First-principles data

Crystal	Case	Functional	Remark	Imaginary vibrational frequency of O in the fixed host, lowest of three modes [1/cm]	Middle of the three O normal-mode frequencies in a rigid host [1/cm]	ω_max of the three O vibrational modes in the frozen-host approximation [1/cm]
an extra O atom in amorphous TaB2	in one cell, at the highest saddle of the easiest endless path, with nearby atoms Ta 1.86, Ta 1.95, B 2.19 Å away	r²SCAN	a learned potential made the glass	192	524	673
one additional O atom incorporated in an amorphous Ni55W45 matrix	in one cell, at the highest saddle of the easiest endless path, with nearby atoms Ni 1.85, W 2.01, W 2.10, W 2.25 Å away	r²SCAN	a learned potential made the glass	313	371	604